Formula & Case & Functional & Remark & Result \\
\hline
hydroxylated α-Al$_2$O$_3$(1-102) surface with 4.1 terminal and 4.1 bridging OH groups per nm² & surface Al atom (bonded to 6 O; 3.1 Å below the surface's top heavy atom; one of 10 alike) & r²SCAN ΔSCF on r²SCAN+rVV10 geometries & - & core-level Al 2p3/2 binding-energy shift (relative to the substrate's own line) 0.03 eV; initial-state part of the Al 2p3/2 shift (relative to the substrate's own line) -0.06 eV; final-state (screening) part of the Al 2p3/2 shift (relative to the substrate's own line) 0.09 eV \\
clean RuAl(110) surface & surface Al atom (bonded to 6 Ru and 3 Al, and to S of the adsorbate; 0.1 Å above the adsorbate-free surface's top heavy atom) beside intact adsorbed SOCl2, coverage 1.00 × 10¹⁴ cm⁻² & PBEsol ΔSCF on r²SCAN+rVV10 geometries & its lab check passed, but had no case like this; partly dissociated, with a bond stretched by over 18%; at best metastable, as a reacted form is lower & core-level Al 2p3/2 binding-energy shift (relative to the substrate's own line) 0.42 eV \\
clean NiAl(110) surface & Al atom (bonded to C and 2 Cl, and to Ni of the surface) of intact adsorbed AlMeCl2, coverage 1.08 × 10¹⁴ cm⁻² & RPBE ΔSCF on r²SCAN+rVV10 geometries & its lab check passed, but had no case like this & core-level Al 2p3/2 binding-energy shift (relative to the substrate's own line) 0.83 eV \\